Computed values

r2SCAN meta-GGA run on bismuth oxytelluride (I4/mmm), +1.6% equibiaxial strain in (001) finished: energy difference ΔE with respect to the unstrained lattice = 5.680 meV per atom, average in-plane stress (tensile positive) = 2.732 GPa, density of states within about 0.2 eV of the Fermi energy = 0.036 states/eV per atom
rev-vdW-DF2 run on Hf2ZrS2Se4 (C2/m), -3% biaxial strain in the (001) plane, other dimensions held finished: energy difference ΔE with respect to the unstrained lattice = 13.72 meV per atom, average in-plane stress (tensile positive) = -3.270 GPa